First-principles data

| compound | space group | system | method | remark | result | observed |
|---|---|---|---|---|---|---|
| CdPO<sub>3</sub> | - | freestanding sheet | HSE | - | conduction band minimum below the vacuum level 5.47 eV | - |
| ordered ZnSe<sub>0.5</sub>Te<sub>0.5</sub> | R3m | neutral Se self-interstitial (Se<sub>i</sub>), under +0.5% of biaxial strain in the (0001) plane ({111} on the underlying cubic axes), 28-atom cell | HSEsol | - | calculated largest spacing between adjacent energy levels near the Fermi level 1.939 eV; calculated electronic gap between occupied and empty levels 1.939 eV | undoped ZnSe0.5Te0.5 (alloy, F-43m): band gap 2.12 eV |
| (010)-oriented ordered Hf<sub>0.5</sub>Zr<sub>0.5</sub>O<sub>2</sub> surface | P2<sub>1</sub>/m | 7.2 Å film | GGA-PBE | - | IP 5.94 eV | - |
| Ge3Si3N8 | P-6 | - | r²SCAN | - | a 7.823 Å; c 2.991 Å | - |
| CoCu<sub>2</sub>Al intermetallic | P4mm | Mn substitutional on Cu (Mn<sub>Cu</sub>) (next to 2 Al, 4 Co and 8 Cu), 1 in 16 | r²SCAN | doubtful: it includes the strain energy of another functional's geometry | substitutional energy -0.59 eV | - |
| BiFe<sub>2</sub>AlO<sub>6</sub> (bismuth iron aluminum oxide) | R3 | Ti substitutional on Fe (Ti<sub>Fe</sub>) (site 1 of 2), 1 in 8 | r²SCAN | doubtful: the moment doesn't fit the electron count, so bands are partly filled on this k-mesh | net μ<sub>spin</sub> per cell 4.145 Bohr magnetons; largest atomic spin magnetic moment 3.976 Bohr magnetons | - |
| Mn<sub>3</sub>Fe<sub>5</sub> intermetallic | Im-3m | neutral Fe vacancy (V<sub>Fe</sub>) (next to 2 Fe and 6 Mn), 32-atom cell | GGA-PBEsol | - | N(E) within ~0.4 eV of E<sub>F</sub> 1.374 states/eV per atom; electron spin polarization in an energy window around E<sub>F</sub> 50.31 %; net μ<sub>spin</sub> per cell 51.6 Bohr magnetons; largest atomic spin magnetic moment 2.189 Bohr magnetons | - |
| TiCoGe (titanium cobalt germanide) | P-62m | - | GGA-PBE | - | volume 13.8 A^3/atom | - |
| chalcopyrite ZnSiP<sub>2</sub> | - | - | r²SCAN | doubtful: it includes the strain energy of another functional's geometry | enthalpy of formation -0.39 eV atom⁻¹ | formation enthalpy -123.9 kJ/mol, or -0.321 eV/atom |
| ordered Hf<sub>0.5</sub>Ti<sub>0.5</sub>N | P4/mmm | - | GGA-PBE | doubtful: it includes the strain energy of another functional's geometry | enthalpy of formation -1.77 eV atom⁻¹ | - |
| TiRhCu<sub>2</sub>Al<sub>8</sub> intermetallic | P422 | - | LDA | - | N(E) within ~0.4 eV of E<sub>F</sub> 0.485 states/eV per atom | - |
| MgMn<sub>4</sub>O<sub>8</sub> (magnesium manganese oxide) | R-3m | neutral Mg-on-Mn antisite defect (Mg<sub>Mn</sub>) (site 2 of 2), 26-atom cell | GGA-PBEsol | - | net μ<sub>spin</sub> per cell 19 Bohr magnetons; largest atomic spin magnetic moment 2.390 Bohr magnetons | - |
| WTiO<sub>4</sub> (tungsten titanium oxide) | I-4m2 | (100)-oriented surface, 5.9 Å film | PBEsol+U | doubtful: it includes the strain energy of another functional's geometry | surface energy per unit area 1.51 J/m² | - |
| ordered Mo<sub>0.5</sub>W<sub>0.5</sub>N | P3m1 | O substitutional on N (O<sub>N</sub>) (site 2 of 4), 1 in 16 | GGA-PBE | - | a 2.859 Å; c 11.56 Å; average distance from the dopant site to its 6 nearest neighbors 2.248 Å; relative change in volume per atom 0.430 % | - |
| ordered In<sub>0.25</sub>Ga<sub>0.75</sub>P<sub>0.5</sub>As<sub>0.5</sub> | Cm | - | SevenNet-l3i5 (machine-learned potential) | - | volume 23.6 A^3/atom | - |
| 3R-MoSe<sub>2</sub> | - | freestanding sheet, 2 layers | rev-vdW-DF2 | - | effective mass of electrons 0.70 m_0 | - |
| (100)-oriented PtCoGeSi surface | Pmn2<sub>1</sub> | 7.0 Å film | GGA-PBEsol | - | work function φ 4.80 eV | - |
| Al<sub>2</sub>InGa<sub>3</sub>P<sub>6</sub> (aluminum indium gallium phosphide) | Cm | - | GGA-PBEsol | - | average nearest-neighbor distance around In (CN = 4) 2.507 Å; average nearest-neighbor distance around Al (CN = 4) 2.366 Å | - |
| (010)-oriented ordered Ge<sub>0.5</sub>Si<sub>0.5</sub>O<sub>2</sub> surface | Cmmm | 15.3 Å film | GGA-PBE | - | IP 7.65 eV | - |
| ThTe<sub>3</sub> (thorium telluride) | P2<sub>1</sub>/m | freestanding sheet, 1 layer | HSE | - | conduction band minimum below the vacuum level 4.48 eV | - |
| low quartz (SiO<sub>2</sub>) | - | Ge substitutional on Si (Ge<sub>Si</sub>), 1 in 9 | GGA-PBE | - | a 5.030 Å; c 5.530 Å; average distance from the dopant site to its 4 nearest neighbors 1.747 Å; relative change in volume per atom 0.498 % | - |
| CaFCl | P63/mmc | (11-20) surface, 7.9 Å film | r²SCAN | - | mean nearest-neighbour (NN) spacing 2.412 Å; distance between the top and bottom atomic planes of the slab 6.236 Å; minimum nearest-neighbour distance 2.120 Å | - |
| WCrN2 | R3 | - | r²SCAN | - | N(E) within ~0.4 eV of E<sub>F</sub> 0.644 states/eV per atom | - |
| ordered In<sub>0.5</sub>Ga<sub>0.5</sub>P | P3m1 | - | HSE06@PBE | - | calculated E<sub>g</sub> 1.18 eV | In0.5Ga0.5P (alloy, F-43m): band gap 1.92 eV (298 K, totally disordered alloy, near 1:1 Ga:In) |